Simulation summary

Task: estimate the RPBE//rev-vdW-DF2 result for CH2CCH adsorbed on the Mo (111) facet (remark: the same calculation in rev-vdW-DF2 missed its lab check).
Answer: energy of formation from CH4(g) and H2(g) 3.05 eV

Task: estimate the RPBE ΔSCF on r2SCAN+rVV10 geometries result for a C atom (in C4F3; bonded to F and C, and to 2 W of the surface) of reacted hexafluorobutadiene (split into 3 × F (on W) and C4F3 (on W)) on pristine tungsten (110) substrate (surface coverage 0.88 nm⁻²) (remark: its lab check passed, but had no case like this; other products may be lower).
Answer: C 1s core-electron binding energy (CEBE) from E_F on a scale anchored to one measured line 285.28 eV

Q: What does r2SCAN+rVV10 give for wurtzite AlN with Li on 4.17% of the cation sites and Ta on 4.17% of the cation sites (stress-free, one quasi-random Al44Li2Ta2N48 cell)?
A: The mean in-plane Born effective charge of Al (plane normal to c) is 2.56 e, the mean Z*_zz of Al (z ∥ c) is 2.73 e, the mean in-plane Born effective charge of Li (plane normal to c) is 0.91 e, the mean Z*_zz of Li (z ∥ c) is 0.98 e, the mean in-plane Born effective charge of Ta (plane normal to c) is 3.65 e and the mean Z*_zz of Ta (z ∥ c) is 4.34 e.

Task: estimate the r2SCAN with semicore states result for an O atom (bonded to 2 Ga and 1 Zn at 1.84 to 2.05 Å) in underdense amorphous InGaZnO4 of density 5.53 g/cm³ (quenched sample no. 4, free of defects) (remark: such values missed their lab check; a learned potential made the glass).
Answer: ¹⁷O quadrupolar coupling constant C_Q 4.83 MHz

Q: What does scalar-relativistic CCSD(T) give for a single gas-phase pair of neutral Y and Pb atoms (head-on approach along the lowest potential curve found, at the stated c.m. energy) (remark: not checked against measurements; lacks spin-orbit coupling, which matters here)?
A: The minimum internuclear distance at a collision energy of 1 eV is 2.238 Å, the minimum internuclear distance at a collision energy of 3 eV is 2.095 Å, the minimum internuclear distance at a collision energy of 10 eV is 1.855 Å, the minimum internuclear distance at a collision energy of 30 eV is 1.584 Å and the minimum internuclear distance at a collision energy of 100 eV is 1.264 Å.

Task: estimate the one-shot HSE06 on r2SCAN+rVV10 orbitals and geometries result for a freestanding ZrO2 membrane with (101) faces and 8 cation layers, derived from the polar oIII polymorph (Pca2_1) (polar axis ∥ c, 1 × (O → N at the P+ surface, O → F at the P− surface)/37 Å²) (remark: this method missed its lab check; the k-mesh can miss a band edge).
Answer: IE from the bulk valence band edge (P⁺ face) 7.23 eV and ionization energy (IE) from the bulk VBM at the face with negative polarization charge 8.15 eV

Task: estimate the PBEsol ΔSCF on r2SCAN+rVV10 geometries result for an As atom (bonded to 3 H, and to Hf of the surface) of intact adsorbed AsH3 on a-HfO2 with OH coverage of 6.7 nm⁻² (surface coverage 0.84 nm⁻²) (remark: its lab check passed, but had no case like this; one small patch, and a learned potential made the glass; its calibration, in a metal, may not carry over).
Answer: binding energy E_b of the arsenic 3d5/2 level with respect to the vacuum level of the surface without adsorbates (calibrated to one measured line) 47.62 eV

Task: estimate the transition-state theory on optB88-vdW//r2SCAN+rVV10 result for the reaction HfCl4 → HfCl3* + Cl* at a full inhibitor layer of benzotriazole (bound by benzotriazole → C6H5N3*; 1.9 per nm²), less one molecule per cell, on clean (0001) surface of ruthenium (10 Pa gas pressure, 1.57 nm² cell) (remark: not checked against measurements; with estimated vibrations).
Answer: Arrhenius activation energy of the surface reaction starting from the adsorbed state at 250 °C 0.13 eV, log10 k_fwd (k_fwd in s⁻¹, adsorbed reactant) at 250 °C 11.9, log10(k_rev/s⁻¹) at 250 °C 12.3 and log10 of forward reaction events per site per second at 250 °C, disregarding the reverse reaction 4.1

Task: estimate the r2SCAN ΔSCF result for an O atom (neighbours Ga at 1.88 Å (which has 4 O), Ga at 1.90 Å (4 O), In at 2.09 Å (5 O); 2.52 Å from the defect) at interstitial H (charge -1; as H on metal; nearest metals Ga at 1.6 Å, In at 1.9 Å, Ga at 2.7 Å, In at 2.9 Å and Ga at 3.0 Å) in In-Ga-O in the amorphous phase (In:Ga at. ratio 1:1) (remark: not checked against measurements; a learned potential made the glass; usually not the lowest form at this charge; without the cell's charged background, about 0.2 eV higher per unit of positive charge).
Answer: O 1s core-level binding energy shift relative to the O average in the defect-free film 0.22 eV

Task: estimate the DD-PBE0 on HSE06 geometries result for a V_N center in beta-silicon nitride (P63/m) (charge 0, spin 1/2, on the N site with 3 Si at a mean 1.73 Å, about Cs symmetry, nucleus: Si with 3 N at 1.75 to 1.77 Å, 2.99 Å from the atom with the most spin).
Answer: site spin magnetisation (Voronoi-cell integration) 0.103 electrons

Task: estimate the DFT (r2SCAN) result for an O atom (bonded to 2 In and 2 Zn; 3.44 Å from the defect) at an O vacancy (charge +2; the missing O was bonded to 1 In and 3 Zn; nearest metals Zn at 2.0 Å, Zn at 2.3 Å, In at 2.6 Å, Zn at 2.7 Å and Zn at 3.3 Å) in In-Zn-O in the amorphous phase (In:Zn at. ratio 1:3) (remark: not checked against measurements; a learned potential made the glass; without the cell's charged background, about 0.2 eV higher per unit of positive charge; with the core hole its sign may differ).
Answer: initial-state O 1s core-level binding energy shift relative to the O average in the defect-free film 0.10 eV and initial-state chemical shift of the O 1s XPS binding energy from the same atom's defect-free value 0.12 eV

Q: What does HSE06-D3(BJ)//r2SCAN+rVV10 with a CCSD(T) cluster correction give for the reaction SiH4(g) + H* → SiH3* + H2(g) (exchange with a surface group; the molecule's Si atom gives one of its own H atoms to the leaving group, and takes the surface's) at a surface C atom on H-covered 4H-SiC(000-1) (0.98 nm² cell) (remark: not checked against measurements; a higher saddle may lie on the way; an unconfirmed saddle)?
A: The intrinsic activation energy (adsorbed state to transition state) is 3.00 eV, the E(TS) − E(separated reactants) is 2.79 eV, the reverse activation energy relative to the adsorbed products is 3.15 eV and the maximum rise in energy from any state to a later one on the full reaction and desorption profile is 3.00 eV.